First-principles data

formula, symmetry, case, theory, remark, result
EuAuAl, Pnma, -, r²SCAN, -, field gradient Vzz (Au) 23.0 ×10²¹ V/m²; field gradient's asymmetry (Au) 0.25
CoPdTe6, "P-1, No. 2", -, r²SCAN, -, energy of formation -0.1 eV/atom
La2ZnTiO6, P21/c, Nb on Ti's site, r2SCAN with HSE06 band edges, further charges may be stable, transition level above valence band (+1/0) 4.04 eV; transition level below conduction band (+1/0) 0.65 eV
Nb4Co5Sb5, "I-4, No. 82", -, GW (G0W0 from r2SCAN), -, calculated band gap 1.2 eV
Sr2ScTaO6, P21/c, "Mg on Sc's site, in the growth that favours it most", r2SCAN with HSE06 band edges, further charges may be stable, formation energy with Fermi level in mid gap -0.50 eV
K2NpPu2S6, "C2/m, No. 12", -, r2SCAN+rVV10, -, site moments (Np) 3.07 μB; site moments (Pu) 4.68 μB
Ba12CaAu6, "Im-3, No. 204", -, r²SCAN, -, field gradient Vzz (Au) 19.8 ×10²¹ V/m²
FeIr5, "P2/m, No. 10", -, r²SCAN, -, field gradient's asymmetry (Fe) 0.23
Ba3ZnON2, "P4/mmm, No. 123", "vacant nitrogen site, at the allowed chemical potentials that minimize its formation energy", r2SCAN with HSE06 band edges, further charges may be stable, formation energy with Fermi level at valence band top (charge +2) -0.73 eV; formation energy with Fermi level at valence band top (charge +1) -1.02 eV; formation energy with Fermi level at valence band top (charge 0) 0.27 eV
Zn2WO4, C2/c, W on Zn's site, r2SCAN with HSE06 band edges, -, transition level above valence band (+3/+2) 0.13 eV; transition level above valence band (+2/+1) 0.58 eV; transition level above valence band (+1/0) 0.66 eV
CaMg2Au2In2, "R-3m, No. 166", -, r²SCAN, -, field gradient's asymmetry (Au) 0.00; quadrupole coupling size (Au) 247 MHz; highest NQR line (Au) 124 MHz
SrIrGa4, "Cmcm, No. 63", -, r²SCAN, -, field gradient Vzz (Ir) 8.75 ×10²¹ V/m²; field gradient's asymmetry (Ir) 0.46
Y2C electride, "R-3m, No. 166", "neutral vacant yttrium site, μ_Y at the Y-rich limit", r2SCAN+rVV10, -, unrelaxed formation energy 4.70 eV; change of net moment 0.8 μB
La2CeCuS5, "Cmc2_1, No. 36", -, r²SCAN, -, mean Bader basin volume (La) 20.8 Å³; mean Bader basin volume (Ce) 19.7 Å³; mean Bader basin volume (Cu) 13.1 Å³; mean Bader basin volume (S) 26.3 Å³
BaIr2AsP, "I4mm, No. 107", -, r²SCAN, -, quadrupole coupling size (Ir) 113 MHz; highest NQR line (Ir) 60.1 MHz
Zn4P6N12S, I-43m, at 600 K, r²SCAN, -, frequency below which heat is carried (50%) 65 cm-1; frequency below which heat is carried (90%) 212 cm-1
ZrMnSb, "Pnma, No. 62", -, r2SCAN + SOC, -, magnetic anisotropy constant 0.33 MJ/m³; magnetic anisotropy energy 0.12 meV per magnetic atom
Mg13In3, "Amm2, No. 38", -, r²SCAN, -, electrons outside the atoms per formula unit 0.89
hexagonal WS2 (0001)/rhombohedral GeSb2Te4 (0001) stack, -, -, r2SCAN+rVV10 with HSE06 band edges, this method missed its lab check, conduction offset (film less substrate) 0.49 eV
AcIrF7, "P2_1, No. 4", -, r²SCAN, -, "sizes of spin moments (with spin-orbit coupling, Ir) 0.23 μB; net spin moment (with spin-orbit coupling) 0.46 μB per formula unit"
vertical BiTeBr/MoTe2 heterostructure of monolayers, -, -, r2SCAN+rVV10 with HSE06 band edges, "unreliable, as it has next to no gap", electron barrier from the lower sheet into the upper -1.887 eV
Ba3Ir(CN)3, "P6_3/m, No. 176", free carriers (electrons), HSE06 + SOC, -, Seebeck coefficient at 600 K (doping 1e+21 per cm³) -45 μV/K
K2DyBiS4, "P2/m, No. 10", -, HSE06, 4f levels left out, calculated band gap with spin-orbit coupling 2.32 eV; calculated least direct gap with spin-orbit coupling 2.41 eV
MnIr3, "P6_3/mmc, No. 194", -, r²SCAN, -, quadrupole coupling size (Ir) 84.9 MHz; highest NQR line (Ir) 43.9 MHz